Calculated properties

## NaPrSe2O8 (P-1, no. 2), interstitial O
r2SCAN with HSE06 band edges results
number of unpaired electrons (q = +2): 0.00
number of unpaired electrons (q = +1): 1
number of unpaired electrons (q = 0): 0.00
number of unpaired electrons (q = -1): 1
number of unpaired electrons (q = -2): 0.00

## beta-Ga2O3 (C2/m), Nb on Ga's site, site 4i at 0.34 0 0.19
r2SCAN with HSE06 band edges results
remark: further charges may be stable
number of unpaired electrons (q = +2): 0.00
number of unpaired electrons (q = +1): 1

## BaAs2O6 (C2/c, no. 15), K-on-Ba substitution
r2SCAN with HSE06 band edges results
remark: further charges may be stable
number of unpaired electrons (q = 0): 1
number of unpaired electrons (q = -1): 0.00

## Ba3Y2O6 (I4/mmm), N on O's site, site 4e at 0 0 0.3
r2SCAN with HSE06 band edges results
remark: further charges may be stable
number of unpaired electrons (q = +3): 2
number of unpaired electrons (q = +2): 1
number of unpaired electrons (q = 0): 1
number of unpaired electrons (q = -1): 0.00

## AgK2As3Se6 (P21/c, no. 14), N-on-Se substitution, site 4e at 0.22 0.09 0.92
r2SCAN+rVV10 with HSE06 band edges results
number of unpaired electrons (q = 0): 1
number of unpaired electrons (q = -1): 0.00

## 2H-molybdenum diselenide (P63/mmc, no. 194), interstitial Mo
r2SCAN+rVV10 with HSE06 band edges results
remark: further charges may be stable; The perfect crystal gains by a distortion that a defect or a carrier set off in another calculation, so it is probably unstable at 0 K, and these numbers are for the undistorted form
number of unpaired electrons (q = +3): 1
number of unpaired electrons (q = +2): 0.00
number of unpaired electrons (q = +1): 1
number of unpaired electrons (q = 0): 0.00

## MgLi2Br4 (Cmmm, no. 65), Cu-on-Mg substitution
r2SCAN with HSE06 band edges results
number of unpaired electrons (q = +1): 2
number of unpaired electrons (q = 0): 1
number of unpaired electrons (q = -1): 0.00
number of unpaired electrons (q = -3): 0.00

## InLa3O6 (Cmc21, no. 36), interstitial O
r2SCAN with HSE06 band edges results
number of unpaired electrons (q = +2): 0.00
number of unpaired electrons (q = +1): 1
number of unpaired electrons (q = 0): 0.00
number of unpaired electrons (q = -2): 0.00

## LiGeSe2 (P-1, no. 2), I-on-Se substitution, site 2i at 0.26 0.66 0.07
r2SCAN with HSE06 band edges results
number of unpaired electrons (q = +1): 0.00
number of unpaired electrons (q = 0): 1
number of unpaired electrons (q = -1): 0.00

## ordered Mg0.2Cd0.8Te (R3m, no. 160), vacant Cd site, site 3a at 0 0 0.2
r2SCAN+rVV10 with HSE06 band edges results
number of unpaired electrons (q = +2): 0.00
number of unpaired electrons (q = 0): 0.00
number of unpaired electrons (q = -1): 1
number of unpaired electrons (q = -2): 0.00

## GaBiTeO6 (P312, no. 149), vacant Ga site
r2SCAN with HSE06 band edges results
remark: further charges may be stable
number of unpaired electrons (q = +1): 0.00
number of unpaired electrons (q = 0): 1
number of unpaired electrons (q = -2): 1
number of unpaired electrons (q = -3): 0.00

## α-Bi2O5Se, Mg-on-Bi substitution, site 4c at 0.38 0.25 0.47
r2SCAN+rVV10 with HSE06 band edges results
remark: further charges may be stable
number of unpaired electrons (q = 0): 1
number of unpaired electrons (q = -1): 0.00

## Ti3Y4GeO14 (R-3m, no. 166), Al-on-Ge substitution
r2SCAN with HSE06 band edges results
remark: further charges may be stable
number of unpaired electrons (q = +2): 1
number of unpaired electrons (q = -1): 0.00

## VMg2N3 (Cmc21, no. 36), Si-on-vanadium substitution
r2SCAN with HSE06 band edges results
remark: further charges may be stable
number of unpaired electrons (q = 0): 1
number of unpaired electrons (q = -1): 0.00

## AlN (F-43m), Al on N's site
r2SCAN with HSE06 band edges results
remark: further charges may be stable
number of unpaired electrons (q = +4): 0.00
number of unpaired electrons (q = +3): 1
number of unpaired electrons (q = +2): 2
number of unpaired electrons (q = +1): 1
number of unpaired electrons (q = 0): 0.00
number of unpaired electrons (q = -1): 1

## hexagonal caesium cadmium bromide, interstitial Br
r2SCAN+rVV10 with HSE06 band edges results
number of unpaired electrons (q = +1): 0.00
number of unpaired electrons (q = 0): 1
number of unpaired electrons (q = -1): 0.00

## beta-silicon nitride (P63/m, no. 176), B interstitial
r2SCAN with HSE06 band edges results
remark: further charges may be stable
number of unpaired electrons (q = +3): 0.00
number of unpaired electrons (q = +2): 1
number of unpaired electrons (q = +1): 0.00
number of unpaired electrons (q = 0): 1
number of unpaired electrons (q = -1): 0.00
number of unpaired electrons (q = -2): 1

## Zr5Ti7O24 (Pc), Eu on Zr's site, site 2a at 0.78 0.25 0.72
r2SCAN with HSE06 band edges results
remark: further charges may be stable
number of unpaired electrons (q = +2): 3
number of unpaired electrons (q = +1): 4
number of unpaired electrons (q = 0): 5
number of unpaired electrons (q = -1): 6
number of unpaired electrons (q = -2): 7

## Si2CN4 (Aea2, no. 41), Ru-on-C substitution
r2SCAN with HSE06 band edges results
number of unpaired electrons (q = -4): 0.00

## Hf3Ba4O10 (I4/mmm, no. 139), Al-on-Hf substitution, site 4e at 0 0 0.14
r2SCAN with HSE06 band edges results
number of unpaired electrons (q = +1): 0.00
number of unpaired electrons (q = 0): 1
number of unpaired electrons (q = -1): 0.00

## alpha-dibismuth trimolybdenum dodecaoxide, vacant Mo site, site 4e at 0.26 0.13 0.8
r2SCAN with HSE06 band edges results
number of unpaired electrons (q = -6): 0.00

## Sr2ScGaO5 (Ima2), Ga on Sc's site
r2SCAN with HSE06 band edges results
number of unpaired electrons (q = +1): 1
number of unpaired electrons (q = 0): 0.00

## MgCu2SiTe4 (I-42m, no. 121), P-on-Si substitution
r2SCAN+rVV10 with HSE06 band edges results
number of unpaired electrons (q = +1): 0.00
number of unpaired electrons (q = 0): 1
number of unpaired electrons (q = -1): 0.00

## Zn4P6ON12 (I-43m, no. 217), Al-on-Zn substitution
r2SCAN with HSE06 band edges results
number of unpaired electrons (q = +1): 0.00
number of unpaired electrons (q = 0): 1
number of unpaired electrons (q = -1): 0.00